DFT results

Se3Cl2 (P21/c) (+2.4% uniaxial strain along [100]) was studied in PBE+D3(BJ) (remark: doubtful), where its orientationally averaged effective hole mass (harmonic average) equals 1.224 m_e.
Within PBEsol, In1 Ni2 Zr2 (P4/mbm) is found to have an electronic DOS in a window of about ±0.2 eV centered on the Fermi energy of 0.622 states/eV per atom.